Calculated properties

α-cristobalite SiO2(101) with 4.9 single silanols per nm², band of the O-H stretch of OH bonded to Si (one mode per cell) at the reacting site after the step O-H* + SiH2I2 → O-SiH2I* + HI, 1.6 nm² cell by PBEsol (remark: not checked against measurements; the product may have lower forms) -> IR intensity per cell from the dynamic dipole normal to the surface 37 km/mol